DFT results

compound & theory & r(W–O) for the bond formed in the first product [Å] & Mayer bond index for the W-O bond formed in the first product & first product's Hirshfeld charge on tungsten [e] & H-F bond length in the second product (bond formed by the reaction) [Å] & BO_Mayer(H–F) of the new bond in product 2 \\
\hline
WOF$_{4}$ + H$_{2}$O$_{2}$ → WO(OOH)F$_{3}$ + HF (gas-phase protonolysis) & ωB97X-D3(BJ) & 1.92 & 1.22 & 0.91 & 0.93 & 0.97 \\